We ran HSE06 hybrid DFT on a Ga₃N₂P(100) slab [Imm2] (thickness t = 6.8 Å) and found that its mean NN distance is 1.962 Å, its slab thickness between the outermost nuclei is 6.186 Å and its shortest interatomic distance is 1.854 Å.
We ran HSEsol on a Na₄TlI₅(001) slab [Immm] (thickness t = 11.5 Å) and found that its E_vac − E_VBM is 5.59 eV.
When a sheet of ZrSSe [P2/m] (3-layer slab) is calculated with rVV10, the electron affinity χ is 5.49 eV.
When a neutral vacant O site (site 1 of 4) in KSO₄ [P-1] (24-atom cell, chemical potentials of the pure elements) is calculated with r2SCAN meta-GGA, the ΔEf is -0.58 eV.
When PdPt3Te3Se5 [R3] is calculated with MACE-MPA-0 (machine-learned potential), the bulk modulus is 79 GPa.
When a Cu-on-B substitution (6-fold site) in magnesium tetraboride [Pnma] (substituted fraction x = 1/32) is calculated with AM05 (remark: doubtful: it includes the strain energy of another functional's geometry), the substitution energy E_sub is 2.86 eV.
We ran r2SCAN meta-GGA on a Cu-on-Mg substitution (next to 12 Co, 3 Mg and 1 Nb) in Mg₃NbCo₈ [P3m1] (substituted fraction x = 1/9) and found that its substitution energy E_sub is 0.49 eV.
When SrCaMgPSb [Cc] is calculated with DFT (PBEsol), the calculated largest spacing between adjacent energy levels near the Fermi level is 0.783 eV and the calculated HOMO-LUMO energy gap ΔEHL is 0.783 eV.
We ran HSE12 on a Pd₃Au₃Cu₂(100) slab [Immm] (thickness t = 5.9 Å) and found that its N(E) within ~0.2 eV of EF is 0.172 states/eV per atom.
When BeCdSn₂As₄ [I-42m] is calculated with r2SCAN meta-GGA (remark: doubtful: the gap is so narrow that the bands may be inverted), the effective mass of electrons is 0.03 m_e.
We ran r2SCAN meta-GGA on a Cl-on-P substitution in Pd₅ZnP [P4/mmm] (substituted fraction x = 1/4) and found that its a-axis lattice constant is 3.916 Å, its lattice parameter c is 6.813 Å, its ⟨d⟩ from the doped site to its 8 NNs is 2.500 Å and its volumetric strain based on volume per atom is 1.393 %.
When a sheet of SiSTe [P2₁/c] (1 layer thick) is calculated with r2SCAN+D3(BJ), the E_vac − E_VBM is 5.86 eV.
We ran mBEEF on a Sb-on-Te substitution (site 2 of 2) in BaSrTe₂ [R3m] (substituted fraction x = 1/14) (remark: doubtful: it includes the strain energy of another functional's geometry) and found that its substitution energy E_sub is 2.82 eV.
When a Nb₅Sn(100) slab [Cmmm] (thickness t = 6.9 Å) is calculated with EV93, the work function φ is 4.09 eV.
When Cd substituting for Mg in Mg4IrCu [I422] (1 in 32) is calculated with r2SCAN meta-GGA, the a-axis lattice constant is 6.340 Å, the lattice parameter c is 5.371 Å, the ⟨d⟩ from the doped site to its 15 NNs is 3.145 Å and the volumetric strain based on volume per atom is 0.101 %.
We ran r2SCAN meta-GGA on SnBi3AsS7 [Cm] (remark: doubtful: it includes the strain energy of another functional's geometry) and found that its mixing enthalpy with respect to Cm SnBi₄S₇ and Cm SnAs₄S₇ is 18.66 meV per atom.